Simulation summary

compound & space group & method & distance to the next valence band [eV] \\
\hline
Sm₂Hf₂O₅S₂ & I4/mmm, no. 139 & r2SCAN meta-GGA & 0.00 \\